Formula	Space group	Case	Method	Magnetic moment [μB per atom]
orthorhombic RuNbO4	Cmmm, No. 65	+2.4% biaxial strain in (001), no Poisson relaxation	PBE	0.18
tetragonal RuWO5	P4/mmm, No. 123	-	HSE06	0.16
orthorhombic La3CrSnO8	Cmcm, No. 63	-	PBE+U	0.08
Mn3Pt5SnSb	R-3m	-	PBE	1.28